Within r²SCAN, Mn₂N (P6₃/mmc, #194) (+3.6% biaxial strain parallel to (0001)) is found to have a density of states within about 0.2 eV of the Fermi level of 0.778 states/eV per atom, an energy relative to the unstrained cell of 42.13 meV/atom and a mean in-plane stress, positive in tension of 20.77 GPa. Within rVV10, GeHgSeTe (P6̄m2, #187) is found to have a density of states within about 0.2 eV of the Fermi level of 0.085 states/eV per atom. CoPdNi2In (P3m1) was studied in AM05, where its density of states within about 0.2 eV of the Fermi level equals 1.295 states/eV per atom, its spin polarisation near the Fermi level equals -70.72 % and its largest spin moment on one atom equals 1.849 μB. Within PBEsol+SOC, MoSi2-type Ti₂Pd (under uniaxial strain of -2.25% in the [100] direction, other dimensions fixed) is found to have a density of states within about 0.2 eV of the Fermi level of 0.659 states/eV per atom and a mean Fermi velocity of 3.941 10⁵ m/s. Within SCAN, Pd₂Au₂Zn (I4/mmm, #139) is found to have a density of states within about 0.2 eV of the Fermi level of 0.258 states/eV per atom. NbMo₂ (Fd3̄m, #227) was studied in r2SCAN+rVV10, where its density of states within about 0.2 eV of the Fermi level equals 1.128 states/eV per atom. Hf₄C₂SbTe (P6̄m2, #187) was studied in r²SCAN (remark: doubtful: the average over energy may be far from the value at the Fermi level itself, and can even change the other way), where its density of states within about 0.2 eV of the Fermi level equals 0.300 states/eV per atom. Sc₂MoB₆ (P6/mmm, #191) was studied in r²SCAN, where its density of states within about 0.2 eV of the Fermi level equals 0.149 states/eV per atom, its shear modulus (Hill average) equals 228.0 GPa, its Young's modulus (Hill average) equals 516.5 GPa, its elastic constant C11 equals 593.1 GPa, its elastic constant C12 equals 43.57 GPa and its elastic constant C13 equals 117.5 GPa.